{"formula": "Nb₅Ta₂", "sg": "I4/mmm", "xc": "HSE06 hybrid DFT", "density of electronic states g(E) within roughly 0.4 eV on either side of the Fermi level [states/eV per atom]": 1.170}
{"formula": "IrTiGe", "sg": "P-6m2", "case": "(11-20) surface plane, d_slab = 4.2 Å", "xc": "MACE-MPA-0 (machine-learned potential)", "specific surface energy [J/m2]": 1.64}
{"formula": "Cu₂Ni₃Co", "sg": "P4mm", "xc": "r2SCAN meta-GGA", "cell volume per atom [Å³ per atom]": 10.9}
{"formula": "Pt3S4", "sg": "Pm-3n", "xc": "DFT (PBEsol)", "density of electronic states g(E) within roughly 0.4 eV on either side of the Fermi level [states/eV per atom]": 1.052}
{"formula": "Sr2Pt4CuAl3", "sg": "P-4m2", "case": "Ni substituting for Cu, 1 in 4", "xc": "r2SCAN meta-GGA", "energy of substitution [eV]": 0.36}
{"formula": "AgSbSe₃", "sg": "C2/m", "case": "(100) surface plane, d_slab = 6.8 Å", "xc": "r2SCAN meta-GGA", "density of electronic states g(E) within roughly 0.2 eV on either side of the Fermi level [states/eV per atom]": 0.379}
{"formula": "IrCs₃F₆", "sg": "C2/m", "case": "Oᵢ (q = 0) defect, supercell size: 30 atoms, reference: pure elements", "xc": "r2SCAN meta-GGA", "E_form [eV]": -0.57}
{"formula": "LuYF₆", "sg": "Fm-3m", "xc": "r2SCAN meta-GGA", "formation energy from the elements [eV atom⁻¹]": -4.37}
{"formula": "AuPS₂", "case": "ultrathin sheet", "xc": "r2SCAN meta-GGA", "remark": "doubtful", "conduction band minimum below the vacuum level [eV]": 3.97}
{"formula": "ordered Mg₀.₅Zn₁.₅LaGa₂", "sg": "C222", "xc": "r2SCAN meta-GGA", "density of electronic states g(E) within roughly 0.4 eV on either side of the Fermi level [states/eV per atom]": 0.308}
{"formula": "auricupride (Cu₃Au)", "case": "Ca_Cu defect, 1 in every 24 substituted", "xc": "HISS", "density of electronic states g(E) within roughly 0.4 eV on either side of the Fermi level [states/eV per atom]": 0.235}
{"formula": "Zn₂Sn₃CdO₆", "sg": "Cm", "xc": "HSE06+D3(BJ)", "calculated largest energy gap near the Fermi level [eV]": 2.440, "calculated HOMO-LUMO energy gap ΔE_HL [eV]": 2.440}
{"formula": "ScCoPtGa", "sg": "F-43m", "case": "(110) surface, 8.7 Å film", "xc": "PBEsol+DMFT", "largest screened d-shell local moment in the paramagnetic phase [μ_B]": 0.582, "largest unscreened (instantaneous) d-shell local moment [μ_B]": 1.507, "quasi-particle mass in units of the bare band mass": 1.666}
{"formula": "Al₂ScN₃", "sg": "P3m1", "case": "Sc_Al (q = 0) defect (site 3 of 4), supercell size: 48 atoms, reference: pure elements", "xc": "optB86b-vdW", "remark": "doubtful: it includes the strain energy of another functional's geometry", "E_form [eV]": -0.22}
{"formula": "1T-tin diselenide", "sg": "P-3m1", "case": "Si_Se defect, 1 in every 18 substituted", "xc": "rVV10", "energy of substitution [eV]": 1.42}
{"formula": "SnAu2F8", "sg": "P-1", "case": "sheet, 2 layers", "xc": "r²SCAN+D3(BJ)-ATM", "cleavage energy E_cl [J/m2]": 0.29}